Calculated properties

- Ag2MgSiSe3S in Cm, H(i): HSE (+1/-1) charge transition level above the VBM 1.21 eV, (+1/-1) charge transition level below the CBM 0.69 eV
- PtO2 in P63mc, O vacancy, site 2a at 0 0 0.11: r2SCAN+rVV10 with HSE06 band edges emission FWHM at 300 K for hole capture in charge state -1 0.30 eV
- orthorhombic CsCaI3 in Pnma, (010) surface, ending in half a plane of CsI over I, from the bulk band edges: HSE electron affinity (EA) 1.21 eV
- Ir3Si in I4/mcm, dilute-limit As incorporation: r²SCAN (remark: it replaces Si; with a chemical potential of -1.7 eV for the replaced atom) heat of solution with respect to the pure elemental solute -0.01 eV
- ordered Mg0.25Cd0.75Te(110) slab in I-42m, top layer Cd2Te2, then MgCdTe2, from the bulk band edges: r2SCAN+rVV10 electron affinity (EA) 4.11 eV
- Ca3AlN3 in P21/c, Fe(Al): r2SCAN with HSE06 band edges (0/-1) charge transition level above the VBM 2.54 eV, (0/-1) charge transition level below the CBM 1.10 eV, (-1/-2) charge transition level above the VBM 3.61 eV, (-1/-2) charge transition level below the CBM 0.03 eV
- Cu2GeTeS2 in Imm2: r²SCAN closest Ge–S contact distance 2.25 Å, closest Cu–S contact distance 2.30 Å, closest Cu–Te contact distance 2.61 Å
- monoclinic HfO2 in P21/c, Si(Hf)-V(Hf): HSE (remark: the host may rearrange around Si_Hf–v_Hf(0); Si_Hf–v_Hf can rearrange into a lower defect; the host may rearrange around v_Hf(0)) association energy for Si(Hf)^× + V(Hf)^× ⇌ (Si(Hf)-V(Hf))^× (energy cost of separating the pair) 1.03 eV
- Y5PTe5(20-1) slab in C2/m, top layer Y3PTe2, then Y: r2SCAN+rVV10 work function 3.14 eV
- zircon-type CaCrO4(101) slab, top layer Ca, then 2 O, from the bulk band edges: HSE electron affinity (EA) 3.18 eV
- GeS2(101) slab in I-42d, top layer half a plane of S, then S and Ge, from the bulk band edges: HSE electron affinity (EA) 3.38 eV
- MnPd4 in I4/m, (121) surface, ending in MnPd4 over MnPd4: r²SCAN site-projected magnetic moment of the outermost Mn atoms 4.30 Bohr magnetons